Q: What does DD-r²SCAN give for Ag on Zn's site in zinc-blende ZnSe (F-43m) (net spin 1 μB at charge 0 and 0 μB at charge -1)?
A: The mass-weighted atomic displacement between the relaxed 0 and -1 charge states is 2.18 amu^½ Å and the ΔR_max between charge states 0 and -1 is 0.08 Å.

Q: What does r²SCAN+rVV10 give for a single Nb adatom at a close-packed step of Au(100) (remark: a lower site may have been missed; the adatom is metastable, as it's lower once it enters or rearranges the surface)?
A: The shortest distance to an Au atom at the bottom of the step is 2.68 Å, the q_Bader at the step foot is 1.27 e and the size of the Hirshfeld local spin moment at the step foot is 1.88 μ_B.

Task: estimate the DD-PBE0 on HSE06 geometries result for a nearest-neighbor O_i–S_O pair in quartz (SiO2) (P3221) (charge +1, spin 1/2, about C1 symmetry, nucleus: O with 2 Si at 1.62 Å, 3.07 Å from the atom with the most spin).
Answer: a_iso(¹⁷O) -12.3 MHz, uniaxial hyperfine constant b of the oxygen-17 nucleus (A∥ = a + 2b) -2.67 MHz, C_Q(¹⁷O) -5.36 MHz and integrated spin magnetization in the atom's Voronoi volume 0.021 electrons

Task: estimate the r²SCAN-D4//ωB97X-D3(BJ) result for the gas-phase oxidative addition Rh(C2H4)(acac) + CH3OH → RhH(C2H4)(CH3O)(acac) (acac: acetylacetonate) (remark: the same calculation in ωB97M-V missed its lab check on transition metals' reaction enthalpies).
Answer: enthalpy of reaction at 298 K -70.2 kJ/mol

Task: estimate the r²SCAN+rVV10 + harmonic transition-state theory on rescaled r²SCAN geometries and vibrations result for migration of the O interstitial in trigonal V2N (P-31m) (fast-diffusion direction, parallel to the (001) plane) (remark: not checked against measurements; one saddle of the network is mostly a move of host atoms, with an assumed prefactor).
Answer: log₁₀ D (D in m²/s) at 100 °C -27.7, log₁₀ D (D in m²/s) at 400 °C -18.4, log₁₀ D (D in m²/s) at 800 °C -14.1, apparent activation energy of the diffusion coefficient at 400 °C 1.54 eV and common logarithm of the diffusion frequency factor D₀ in m²/s at 400 °C -6.9

Q: What does transition-state theory on r²SCAN+rVV10 with PBEsol's prefactor give for Co/Ta(110), single adatom at a close-packed step (remark: this method missed its lab check on barriers; functionals disagree on its spin; the slab's magnetism may be an artefact; the prefactor is assumed, and may be tenfold off)?
A: The per-path rate constant for interlayer exchange down the step at 25 °C is 6.2 s⁻¹, the per-path rate constant for interlayer exchange down the step at 100 °C is 1300 s⁻¹, the per-path rate constant for interlayer exchange down the step at 250 °C is 570000 s⁻¹ and the per-path rate constant for interlayer exchange down the step at 400 °C is 1.7e+07 s⁻¹.

Task: estimate the r²SCAN-D4//ωB97X-D3(BJ) result for the gas-phase dissociative ionization e⁻ + CoCp(C2Me2)(CO) → CoCp(CO)⁺ + MeC≡CMe + 2 e⁻ (C2Me2: 2-butyne) (remark: not checked against measurements; the double hybrid and the other functionals disagree; a ground state's spin is unsure).
Answer: E_th (thermochemical, 0 K) 8.89 eV

Q: What does harmonic transition-state theory on RPBE//rev-vdW-DF2 give for SiH2I2* → SiHI2* + H* on the Si-terminated tetragonal WSi2(112) surface with 4.8 CH3/nm² preadsorbed (simulation cell of 1.24 nm² in the surface plane) (remark: the surface itself rearranges; the layer rearranges into a higher form than its reference, and a lower one may exist; the reactant is unbound in this method, so this means little)?
A: The log10 of the forward rate constant in s⁻¹ at 200 °C is -8.7, the log10 of the forward rate constant in s⁻¹ at 300 °C is -4.9 and the log10 of the forward rate constant in s⁻¹ at 400 °C is -2.3.

Q: What does HSE06 give for V_O with added S near the a-Al2O3/a-In3GaZn2O8 interface (0.4 Å from interface 1 on the amorphous Al2O3 side) (remark: one site in one model; a metastable level; the glass itself may hold the carrier; this method missed its lab check)?
A: The trap energy E_T − E_V for the +3/+2 transition, with respect to the a-In3GaZn2O8 valence band is 0.89 eV.

Q: What does TASK give for an O vacancy with added NH near the interface of Al2O3 on GaN(0001) (interface 1, GaN (0001) (Ga face)/amorphous Al2O3, d = 0.8 Å into the Al2O3) (remark: one site in one model; one charge is only metastable; the glass itself may hold the carrier; the same calculation in HSE06 missed its lab check)?
A: The ε(+1/0) − E_VBM, GaN is -0.80 eV.

Task: estimate the HSE06 result for Rh_Al in cubic ordered Ga0.75Al0.25P (P-43m) (ordered alloy, chemical potentials referenced to the elemental phases) (remark: a lower state may be missing; a hybrid suits this metal reservoir poorly; not checked against measurements).
Answer: charge-state +1 formation energy (E_F at the VB maximum) 1.34 eV and charge-state 0 formation energy (E_F at the VB maximum) 2.21 eV

Task: estimate the r2SCAN result for an O atom (bonded to 1 In and 3 Zn; 3.26 Å from the defect) at an O vacancy (charge +2; the missing O was bonded to 2 In and 2 Zn; nearest metals In at 2.4 Å, In at 2.4 Å, Zn at 2.5 Å, Zn at 2.5 Å and Zn at 2.8 Å) in a-InZnO (In:Zn = 1:2) (remark: such values missed their lab check; a learned potential made the glass; includes a lasting rearrangement of the glass).
Answer: ¹⁷O NMR quadrupolar coupling parameter C_Q 2.83 MHz and quadrupole asymmetry parameter η 0.71

Q: What does HISS give for a nearest-neighbor H_i–In_Hf pair in m-HfO2 (μ_tot(q = -1) = 1 μB, μ_tot(q = -2) = 0 μB, q = -1 in a metastable atomic configuration) (remark: one charge is never the lowest (negative U); the pair isn't bound at some charges; the host also self-traps holes; such values missed their lab check)?
A: The emission FWHM at 0 K for hole capture in charge state -2 is 0.59 eV.

Q: What does HSE06 give for Al on Si's site next to Y on Hf's site in HfSiO4 (I41/amd) (charge -1, spin 1/2, about Cs symmetry, nucleus: O with 1 Al at 1.79 Å, 1 Hf at 2.26 Å and 1 Y at 2.28 Å, with the most spin)?
A: The p-orbital spin population in the atom's PAW sphere is 0.679 electrons.

Task: estimate the DD-PBE0 result for interstitial oxygen in amorphous gallium zinc oxide (Ga:Zn = 5:1) (relative to (1/2)O2 with E_F at the CB minimum, site whose relaxed q = 0 state is a peroxy group, bonds in Å: first O to Ga 1.98 and Zn 2.02, second O to Ga 1.89 and Zn 2.06) (remark: a learned potential made the glass; not checked against measurements, and a related check on crystals missed; one site in one model; includes a lasting rearrangement of the glass).
Answer: formation energy at charge 0 0.83 eV

Q: What does DD-PBE0 on HSE06 geometries give for Au_Ge in argutite (GeO2) (charge 0, spin 1/2, about C2h symmetry, nucleus: O with 3 Ge at 1.88 to 1.90 Å, 4.34 Å from the atom with the most spin, mean of 2 alike)?
A: The a_iso(¹⁷O) is -5.46 MHz, the uniaxial hyperfine constant b of the oxygen-17 nucleus (A∥ = a + 2b) is -0.90 MHz, the C_Q(¹⁷O) is 8.08 MHz and the integrated spin magnetization in the atom's Voronoi volume is 0.005 electrons.

Task: estimate the r²SCAN+rVV10 result for the reaction GeH3SiH3(g) + H* → GeH3* + SiH4(g) (exchange with a surface group; the molecule's Ge atom gives one of its own H atoms to the leaving group, and takes the surface's) at a surface Ge atom on H-covered Ge(111) (1.25 nm² slab cell).
Answer: d(Ge–Ge) at the TS (bond formed) 4.42 Å, d(Ge–H) at the TS (bond formed) 3.03 Å, d(H–Si) at the TS (bond formed) 2.38 Å, TS bond length of the Ge–Si bond that is cleaved 2.55 Å, transition-state interatomic distance of the Ge–H bond broken in the reaction, smaller of two values 1.54 Å and TS bond length of the longer of the two Ge–H bonds that are cleaved 1.54 Å

Q: What does transition-state theory on ωB97M-V//r²SCAN+rVV10 give for the ligand transfer F* + BCl3 → Cl* + BFCl2, which hands Cl to the added Al atom (originally bonded to 5 F; already with 1 Cl in place of as many F) on α-AlF3(01-12) with an added AlF3 monomer (lateral cell area of 1.92 nm²) (remark: r2SCAN+rVV10 missed its lab check on barriers; a higher saddle may lie on the way; the barrier may be largely the molecule's release from another site; the saddle may be that of another motion)?
A: The base-10 logarithm of the forward rate per unoccupied site in s⁻¹, from the gas at 1 Torr, 250 °C is -1.4, the base-10 logarithm of the forward rate per unoccupied site in s⁻¹, from the gas at 1 Torr, 350 °C is -0.8, the lg(k/s⁻¹) at 150 °C, reactant already adsorbed is -2.1, the lg(k/s⁻¹) at 250 °C, reactant already adsorbed is 1.0 and the lg(k/s⁻¹) at 350 °C, reactant already adsorbed is 3.1.

Q: What does RPBE on rescaled r²SCAN geometries give for an unsupported nanowire of diameter 1.66 nm with its axis along [10-10], made of hexagonal MoP (P-6m2) (84-atom Mo42P42 repeat unit) (remark: this method missed its lab check on elements' work functions)?
A: The workfunction ϕ is 4.22 eV.

Q: What does rev-vdW-DF2 give for Se site substituted by CH in free-standing 2D 1T-ZrSe2 (remark: depends on the cell's size; a lower bound, as the guest's own compounds aren't counted; not checked against measurements)?
A: The neutral formation energy, Zr-rich, with C from graphite and H from H2 gas is 0.69 eV and the neutral formation energy, Se-rich, with C from graphite and H from H2 gas is 2.64 eV.

Q: What does LAK on r²SCAN geometries give for an O atom (bonded to 1 In, 1 Ga and 2 Zn; 3.91 Å from the defect) at an O vacancy holding one H (charge +1; as H on metal; the missing O was bonded to 2 In and 2 Zn; nearest metals In at 1.9 Å, Zn at 2.0 Å, Zn at 2.2 Å, In at 3.0 Å and Ga at 3.0 Å) in non-crystalline In–Ga–Zn oxide with [In]:[Ga]:[Zn] = 1:1:4 (remark: such values missed their lab check; a learned potential made the glass)?
A: The ¹⁷O NMR quadrupolar coupling parameter C_Q is 2.94 MHz.

Task: estimate the ωB97X-D3(BJ) result for the saddle point for the gas-phase SiBr4 + TiCl4 → SiBr3Cl + TiBrCl3 ligand-exchange reaction (singlet PES).
Answer: imaginary frequency ν‡ (absolute value) 54 1/cm and Σq_Hirshfeld (atoms of reactant 1) 0.00 e

Task: estimate the HSE06 on r²SCAN+rVV10 geometries result for (Mg, Hf)-codoped w-AlN with Mg on 8.33% and Hf on 8.33% of cation sites ((0001)-oriented film at +1% epitaxial strain, biaxial, one Al40Mg4Hf4N48 special quasirandom structure, uniform switching through the hexagonal layered (h-BN-type) phase) (remark: not checked against measurements).
Answer: ΔE_sw (switching barrier) 255.4 meV per formula unit

Q: What does LAK with a full core hole on r²SCAN geometries give for an O atom (neighbours Zn at 1.92 Å (which has 3 O), Zn at 1.96 Å (4 O), Zn at 2.03 Å (3 O), In at 2.35 Å (5 O); 2.66 Å from the defect) at an O vacancy (charge 0; the missing O was bonded to 1 Ga and 3 Zn; nearest metals Zn at 1.4 Å, Ga at 1.6 Å, Zn at 2.4 Å, Zn at 2.6 Å and Zn at 3.3 Å) in amorphous In-Ga-Zn oxide (In:Ga:Zn = 1:3:6) (1 eV broadening, energy scale calibrated to ZnO's measured peak) (remark: such values missed their lab check; a learned potential made the glass; includes a lasting rearrangement of the glass)?
A: The O K-edge absorption onset at a cross section of 0.25 Mb is 531.50 eV, the centroid energy of the O K-edge absorption spectrum between 528 and 548 eV is 538.36 eV, the O K-edge XAS peak position (1st of 3 peaks) is 534.1 eV, the position of the 2nd of 3 oxygen K-edge absorption peaks is 537.9 eV and the energy position of peak 3 of 3 in the O K-edge absorption spectrum is 544.2 eV.

Q: What does r²SCAN ΔSCF on r²SCAN+rVV10 geometries give for a surface O atom (bonded to H and 2 Al, and to W of the adsorbate; donating 2 H bonds to O; level with the adsorbate-free surface's top heavy atom; one of 2 alike) beside the adsorbed product of the step O-H* + W(NtBu)2(NMe2)2 → O-W(NtBu)2(NMe2)* + HNMe2 on hydroxylated alpha-phase Al2O3 (0001) with 15.3 × 10¹⁴ bridging OH groups per cm² (at a coverage of 0.73/nm²) (remark: its lab check passed, but had no case like this; the product may have lower forms)?
A: The O 1s core ionization energy (relative to the vacuum level of the surface with no adsorbate, calibrated using one experimental peak) is 535.53 eV, the O 1s core-level shift with respect to the substrate line is 1.29 eV, the initial-state term of ΔE_B(O 1s) relative to the substrate line is 0.94 eV and the relaxation contribution to the O 1s chemical shift with respect to the substrate peak is 0.35 eV.

Task: estimate the RPBE on r²SCAN geometries result for Y diffusion via vacancies in hexagonal V2AlC (P63/mmc) (substituting for Al, as a complex with a vacant Al site) (remark: the same calculation in r2SCAN missed its lab check; an upper bound).
Answer: E_a for diffusion at constant c_v 0.48 eV

Q: What does r²SCAN on HSE06 geometries give for a nearest-neighbor O_P–Mg_Ga pair in zinc blende GaP (F-43m) (charge -1, spin 1/2, about Cs symmetry, nucleus: Ga with 3 P at 2.36 to 2.38 Å, with the most spin) (remark: the isotropic part lacks core polarization; in a test radical the isotropic part was over 25% off the all-electron value)?
A: The Fermi contact term for ⁶⁹Ga is 1869 MHz and the anisotropic part (A∥ − a_iso)/2 of the ⁶⁹Ga hyperfine interaction is 86.7 MHz.

Q: What does r²SCAN+rVV10 give for CH4 on clean TaC(100) (associative (non-dissociative) adsorption at 0.78 nm⁻²)?
A: The energy cost of deforming the surface to its adsorbed geometry is 0.01 eV, the ΔE_def of the adsorbate is 0.01 eV, the interaction energy between the deformed adsorbate and the deformed surface is -0.24 eV, the non-local van der Waals contribution to the adsorption energy is -0.14 eV, the change in zero-point energy upon adsorption is 0.02 eV and the largest harmonic wavenumber of the adsorbed species is 3149 1/cm.

Q: What does LAK on r²SCAN geometries give for 4H-SiC (P63mc) with S on 2.78% of the Si sites (1.3×10²¹ cm⁻³) (periodic array of neutral dopants, site beside 4 C (hexagonal), at the undoped r2SCAN lattice, site symmetry m, no spin-orbit coupling) (remark: not checked against measurements; another form is close in energy, and other methods may prefer it)?
A: The computed mean position of the S s gap level above E_VBM is 2.95 eV, the computed minimum energy of the S s in-gap band above the VBM is 2.53 eV, the computed upper band edge of the S s-derived gap state, measured from the VBM is 3.21 eV, the occupancy of the S s gap level is 0.0 % and the share on S of the S s level in the gap is 30 %.

Q: What does HSE06 ΔSCF on r²SCAN geometries give for F on Te's site next to a vacancy of Cd in zinc-blende CdTe (F-43m) (charge +1, atom: Te with 1 Te at 2.81 Å and 2 Cd at 2.87 to 2.91 Å, 2.2 Å from the defect) (remark: such values missed their lab check, which had only other elements)?
A: The Te 3d core-level shift relative to the perfect crystal is 0.76 eV.

Q: What does LAK on r²SCAN geometries give for GaP (F-43m) with a substitutional germanium concentration of 1.5×10²¹ cm⁻³ (6.25% of the phosphorus sublattice) (periodic neutral impurities, r2SCAN lattice of the undoped host, spin-orbit coupling neglected) (remark: not checked against measurements)?
A: The shift of the valence band maximum on doping, referenced to the host atomic cores is 0.351 eV, the unfolded spectral weight of the valence band maximum is 82 %, the VBM weight on Ge is 14 %, the dopant-induced CB edge shift (host-core reference) is 0.094 eV, the Bloch spectral weight of the CB edge is 98 % and the proportion of the CBM wavefunction residing on Ge is 1.4 %.

Task: estimate the rev-vdW-DF2 result for Rh in place of one Ti atom 4.5 Å below the Si-terminated C49-TiSi2(021) surface (axes a < c < b) (remark: this method missed its lab check on pure metals; the real surface would probably be partly covered by its own adatoms).
Answer: energy to replace one titanium atom with rhodium using the elemental solids as reservoirs 1.74 eV